{"formula": "YLu2Sc3Pd6", "sg": "Immm", "xc": "HISS", "calculated bandgap energy [eV]": 0.00}